When an Al dopant on a Si site next to a F interstitial defect in alpha-quartz silica (charge -1, spin 1/2, about C1 symmetry, nucleus: O with 1 Si at 1.70 Å and 1 Al at 1.83 Å, with the most spin) is calculated with r²SCAN on HSE06 geometries (remark: in a test radical the isotropic part was over 25% off the all-electron value), the isotropic ¹⁷O hyperfine coupling a is -85.9 MHz and the axial ¹⁷O hyperfine coupling b (A∥ = a + 2b) is -113 MHz.
When a Nb dopant on a Hf site in m-hafnium oxide (charge -1, spin 1, about C1 symmetry, nucleus: O with 3 Hf at 2.11 to 2.21 Å and 1 Nb at 2.26 Å, 2.26 Å from the atom with the most spin) is calculated with DD-PBE0 on HSE06 geometries, the isotropic ¹⁷O hyperfine coupling a is 1.57 MHz, the axial ¹⁷O hyperfine coupling b (A∥ = a + 2b) is 1.01 MHz, the quadrupole coupling eQVzz/h of ¹⁷O is -1.04 MHz and the net spin on the atom (in its Voronoi cell) is 0.047 electrons.